amorphous Al$_2$O$_3$ surface with 7.2 F atoms per nm², reaction F* + Hf(MeCp)2Me(OMe) → Me* + Hf(MeCp)2F(OMe) (Hf(MeCp)2Me(OMe) = methoxo(methyl)bis(methylcyclopentadienyl)hafnium), A = 2.22 nm² per cell
functional: HSE06-D3(BJ)//r2SCAN+rVV10
remark: not checked against measurements; one patch of a glass that a learned potential made; the slab has a lower form
reaction energy before product desorption, relative to the separated reactants: -1.36 eV

bare TiN(100), reaction Mo(cht)(CO)3 → C10H7MoO3* + H* (by C-H scission, on the surface's metal atoms; Mo(cht)(CO)3 = tricarbonyl(cycloheptatriene)molybdenum) at a full inhibitor layer of trimethoxy(propyl)silane (bound by Si(nPr)(OMe)3 → SiC5H13O2* + CH3O*; 1.7 per nm²), less one molecule per cell,, 1.78 nm² cell
functional: rev-vdW-DF2//r2SCAN+rVV10
remark: not checked against measurements; its electronic state is in doubt
reaction energy before product desorption, relative to the separated reactants: -0.81 eV

aminated m-HfO$_2$(001) (3.8 μ-NH$_2$ and 3.8 μ-OH per nm²), reaction O-H* + MoO2Cl2 → O-MoO2Cl* + HCl at a full inhibitor layer of aniline (bound by aniline + NH2* → C6H6N* + NH3; 3.8 per nm²), less one molecule per cell,, 1.06 nm² supercell, gas pressure 10 Pa
functional: transition-state theory on HSE06-D3(BJ)//r2SCAN+rVV10
remark: not checked against measurements; from a constrained structure, not a true saddle; the slab has a lower form; the true top may be higher; with estimated vibrations
log10 of the net rate per site in s⁻¹ at 250 °C, for this reaction in the absence of competing ones: -1.7
log10 of the net rate per site in s⁻¹ at 400 °C, for this reaction in the absence of competing ones: -0.4
log10 of the net rate per site in s⁻¹ at 550 °C, for this reaction in the absence of competing ones: -0.4

NiSi(010) (bare, space group Pnma, shortest axis b), tricarbonyl(2,3-dimethylbutadiene)ruthenium adsorbed, 1.13 nm² supercell, gas pressure 10 Pa
functional: transition-state theory on rev-vdW-DF2//r2SCAN+rVV10
remark: not checked against measurements; a lower, reacted state exists; includes a rearrangement of the surface; the slab has a lower form
log₁₀ of the equilibrium fractional surface coverage of the undissociated molecule at 250 °C, reactions excluded: -0.9

SiO$_2$(101) (α-cristobalite, OCH$_3$ coverage 4.9 nm⁻²), reaction C-H* + RuO4 → C-(RuO4·H)*, 1.63 nm² supercell, gas pressure 10 Pa
functional: transition-state theory on optB88-vdW//r2SCAN+rVV10
remark: r2SCAN+rVV10 missed its lab check on sticking probabilities
Arrhenius E$_a$ of the reaction from the adsorbed state at 250 °C: 0.83 eV
decadic logarithm of the rate coefficient in s⁻¹ for reaction out of the adsorbed state at 250 °C: 3.1
log10 of the back-reaction rate constant in s⁻¹ at 250 °C: -3.7
lg of the reactive collision probability at the surface at 250 °C: -8.3

bare Ru(0001), reaction MoO2(acac)2 → MoO2(acac)* + acac* (MoO2(acac)2 = bis(acetylacetonato)dioxomolybdenum), 1.57 nm² cell, gas at 10 Pa
functional: transition-state theory on r2SCAN+rVV10
remark: this method missed its lab check on sticking probabilities; a bond of the adsorbed molecule is much longer than in the gas; a higher saddle may lie on the way; an unconfirmed saddle; with estimated vibrations
log10 of the prefactor of the reaction from the adsorbed state in s⁻¹ at 250 °C: 13.7
decadic logarithm of the rate coefficient in s⁻¹ for reaction out of the adsorbed state at 250 °C: 8.4

bare W(110), reaction Y(MeCp)3 → C18H20Y* + H* (by C-H scission; Y(MeCp)3 = tris(methylcyclopentadienyl)yttrium) at a full inhibitor layer of (dimethylamino)trimethylsilane (bound by SiMe3(NMe2) → SiC5H14N* + ½ H2; 2.0 per nm²), 1.48 nm² cell
functional: optB88-vdW//r2SCAN+rVV10
remark: not checked against measurements; the inhibitors move aside, over an unknown barrier
transition-state energy relative to the separated reactants: 0.41 eV
energy barrier with respect to the adsorbed state: 1.40 eV
shift of the transition-state energy by the inhibitor, inhibited less uninhibited surface, each at its best site: 3.38 eV
reaction energy before product desorption, relative to the separated reactants: -0.38 eV

wurtzite CoO(0001) with 5.7 bridging OH per nm² (a model of native cobalt oxide), bis(ethylcyclopentadienyl)ruthenium adsorbed on a full inhibitor layer of 3-hexyne (bound by hexyne + H* → C6H11*; 2.8 per nm²), less one molecule per cell,, A = 1.40 nm² per cell
functional: transition-state theory on r2SCAN+rVV10
remark: not checked against measurements; with estimated vibrations
E$_a$(molecular desorption, 250 °C) in the Arrhenius rate law: 0.82 eV
log10 A (s⁻¹), molecular desorption, 250 °C: 18.2
150 °C rate constant for desorption as the intact molecule, as log10(k/s⁻¹): 8.5
250 °C rate constant for desorption as the intact molecule, as log10(k/s⁻¹): 10.4
350 °C rate constant for desorption as the intact molecule, as log10(k/s⁻¹): 11.6

AlN(0001), with NH2 on three in four of the top Al atoms and NH3 on the rest, carrying the product of Ru(chd)(CO)3 → Ru(chd)(CO)2* + CO, reaction Ru(chd)(CO)2* + H2 → Ru(chd)(CO)2(H2) (which leaves the surface), A = 1.00 nm² per cell
functional: rev-vdW-DF2//r2SCAN+rVV10
remark: not checked against measurements; a barrierless path may exist; the polar slab has an unscreened field; the surface rearranged as it relaxed
energy barrier with respect to the adsorbed state: 0.52 eV
transition-state energy relative to the separated reactants: 0.18 eV

bare copper(111), reaction C5H7N2* + H2O → IMe + OH* at a full inhibitor layer of 1,3-dimethylimidazol-2-ylidene (bound by IMe → C5H7N2* + ½ H2; 3.4 per nm²), 1.48 nm² supercell, gas pressure 10 Pa
functional: transition-state theory on optB88-vdW//r2SCAN+rVV10
remark: r2SCAN+rVV10 missed its lab check on layers' densities and losses
Arrhenius E$_a$ of the reaction from the adsorbed state at 250 °C: 0.79 eV
decadic logarithm of the rate coefficient in s⁻¹ for reaction out of the adsorbed state at 250 °C: 3.3
log10 of the back-reaction rate constant in s⁻¹ at 250 °C: 4.5
E$_A$ (Arrhenius) for volatile product desorption at 250 °C: 0.95 eV
log10 of the desorption rate constant of the gaseous product in s⁻¹ at 250 °C: 9.4
lg of the reactive collision probability at the surface at 250 °C: -8.0

Si(110), with one H on each top Si atom, reaction Si-H* + RuO4 → Si-(RuO4·H)*, 1.25 nm² cell, gas at 10 Pa
functional: transition-state theory on optB88-vdW//r2SCAN+rVV10
remark: r2SCAN+rVV10 missed its lab check on sticking probabilities; a lower path may exist; a lower, reacted state exists
log10 of the back-reaction rate constant in s⁻¹ at 250 °C: -9.1
lg of the reactive collision probability at the surface at 250 °C: -1.1

bare molybdenum(110), reaction MoCl5 → MoCl5* (between the inhibitors) at a full inhibitor layer of hexanethiol (bound by HexSH → C6H13S* + ½ H2; 5.9 per nm²), less one molecule per cell,, 1.54 nm² supercell, gas pressure 10 Pa
functional: transition-state theory on optB88-vdW//r2SCAN+rVV10
remark: not checked against measurements; from a constrained structure, not a true saddle; the adsorbed precursor is ionized, so this holds only at about one per cell; the inhibitors move aside, over an unknown barrier; the reference layer relaxed to a lower form; the top may be a constrained point on the way into the layer; with estimated vibrations
Arrhenius E$_a$ of the reaction from the adsorbed state at 400 °C: 0.72 eV
decadic logarithm of the rate coefficient in s⁻¹ for reaction out of the adsorbed state at 400 °C: 6.8

non-crystalline RuO$_2$ skin on Ru(0001) carrying 3.8 OH groups per nm² (native oxide of ruthenium, modelled), reaction Ru(chd)(CO)3 → C9H7O3Ru* + H* (by C-H scission; Ru(chd)(CO)3 = tricarbonyl(1,3-cyclohexadiene)ruthenium), A = 1.57 nm² per cell
functional: rev-vdW-DF2//r2SCAN+rVV10
remark: not checked against measurements; its electronic state is in doubt; one patch of a glass that a learned potential made
reaction energy before product desorption, relative to the separated reactants: -1.20 eV

Ge(100)-(2×1):H with one H per dimer atom, reaction Ge-H* + SiCl4 → Ge-Cl* + SiHCl3, A = 1.28 nm² per cell
functional: r2SCAN+rVV10
bond distance of the new Ge-Cl bond in the final state: 2.19 Å

clean CoSi$_2$(111) surface with Si-Co-Si trilayer termination, MoF6 adsorbed, 1.10 nm² supercell, gas pressure 10 Pa
functional: transition-state theory on rev-vdW-DF2//r2SCAN+rVV10
remark: not checked against measurements; includes a rearrangement of the surface; the adsorbed molecule has a nearly broken bond
log₁₀ of the equilibrium fractional surface coverage of the undissociated molecule at 250 °C, reactions excluded: 0.0

GaN(0001) with 3/4 ML OH and 1/4 ML H$_2$O on the top-layer Ga atoms, RuO4 adsorbed, A = 1.05 nm² per cell
functional: rev-vdW-DF2//r2SCAN+rVV10
remark: not checked against measurements; the polar slab has an unscreened field; the slab has a lower form
ΔE$_{ads}$ for the molecularly adsorbed state (negative = stable): -0.32 eV

bare Rh(111), tetrakis(dimethylamido)hafnium adsorbed on a full inhibitor layer of (dimethylamino)trimethylsilane (bound by SiMe3(NMe2) → SiC5H14N* + ½ H2; 2.0 per nm²), less one molecule per cell,, 0.99 nm² cell, gas at 10 Pa
functional: transition-state theory on r2SCAN+rVV10
remark: not checked against measurements; r2SCAN+rVV10's magnetism here may be an artefact; with estimated vibrations
log₁₀ of the equilibrium fractional surface coverage of the undissociated molecule at 250 °C, reactions excluded: -3.9